[DFT (r2SCAN)] TiMoAs2 in No. 26: magnetic moment per atom = 0.00 Bohr magnetons per atom
[DFT (r2SCAN)] V12CuGe3 in No. 47: maximum local moment m_max = 0.99 μ_B, μ_0M_s = 0.00 T, absolute spin polarisation at the Fermi level = 0.00 %, energy of the lowest non-ferromagnetic order relative to the ferromagnetic state = -11 meV per magnetic atom
[DFT (r2SCAN)] Sc2O3 in R-3c: mass density = 3.92 g/cm³, E_hull (compound itself excluded from the hull) = 37 meV atom⁻¹, cohesive energy per atom = 7.14 eV/atom [experiment: Sc2O3 (Ia-3): density 3.864 g/cm³ (powder, given as specific gravity), cohesive energy 7.07 eV per atom (heats of formation)]
[DFT (r2SCAN)] geikielite (MgTiO3): lattice thermal conductivity along the most conductive direction at 300 K (BTE, r2SCAN) = 12.28 W m⁻¹ K⁻¹
[DFT (r2SCAN)] Sc3NbO in Pm-3m: spectral bandwidth of optical hyperbolicity = 0.00 eV, CIELAB chroma = 4, L* = 78, CIE a* = -4, CIE b* = -1, smallest eigenvalue of the plasma frequency tensor = 3.73 eV
[r²SCAN+rVV10] Bi4InSe7 in P-3m1: lowest plasma frequency ωp along any direction = 0.62 eV, maximum plasma frequency over all directions = 1.80 eV, intraband plasma frequency for a-axis polarisation = 1.80 eV, b-axis plasma frequency = 1.80 eV, plasma frequency along the c axis = 0.62 eV, vF (rms) = 1.87 10⁵ m/s
[PBEsol+U+V] gamma-Fe2WO6, element: Fe: mean Hubbard parameter U from linear-response calculations = 6.46 eV, average metal–ligand intersite Hubbard V from linear response = 1.24 eV, d character of the VBM (PBEsol+U+V) = 10 %
[r²SCAN+U] orthorhombic Rb2MoO4 in No. 62: formation energy from the elements = -2.18 eV/atom [experiment: Rb2MoO4 (C2/m): formation enthalpy -1493.7 kJ/mol]